First-principles data

Q: What does r2SCAN give for ordered Al1.5In0.5S3 in #8?
A: The lowest ω_opt(Γ) (< 0 if imaginary) is 59.72 cm^-1, the ε∞ (isotropic average) is 4.115 and the mean long-wavelength refractive index is 2.029.

Q: What does WC give for LuCuSi in P63mc (+3% biaxial strain in the (0001) plane)?
A: The average DOS within approximately ±0.2 eV of the Fermi level is 0.167 states/eV per atom, the strain energy per atom is 21.03 meV/atom and the average in-plane stress (tensile positive) is 6.502 GPa.

Task: estimate the PBEsol result for NaBaAgSnTe4 in I-4.
Answer: effective mass of electrons 1.02 mₑ

Q: What does SOGGA give for Mo3Ni in #223 (remark: without LO-TO splitting)?
A: The highest-frequency Γ mode without LO–TO splitting is 314 cm^-1.

Task: estimate the r2SCAN result for LiNa2BiBr6 in #146.
Answer: heat of formation -1.51 eV atom⁻¹

Task: estimate the rVV10 result for Zr3PtS4Se4 in #156 (remark: doubtful: the cell and its end members may not have kept one structure).
Answer: formation energy referenced to the P3m1 phases of PtSSe and ZrSSe 69.94 meV/atom

Q: What does LDA give for SeTe2 in #1 (remark: without LO-TO splitting)?
A: The highest-frequency Γ mode without LO–TO splitting is 160 cm^-1.

Q: What does HSE06 give for Ni2AuSn2 in #156?
A: The calculated band gap is 0.00 eV.

Task: estimate the HSE06+D3 result for AsSCl in #11.
Answer: cell volume per atom 24.2 Å³ per atom

Task: estimate the PBEsol result for ordered BeMgSe1.5Te0.5 in #160 (-1% uniaxial strain along [1-100]) (remark: without LO-TO splitting).
Answer: highest-frequency Γ mode without LO–TO splitting 545 cm^-1

Task: estimate the PBEsol result for Sr2GeSe3 in P-3m1.
Answer: bulk modulus B0 51 GPa

Q: What does HSE06 give for SrMoF6 in C2/m?
A: The largest local magnetic moment (spin contribution) is 1.258 μ_B.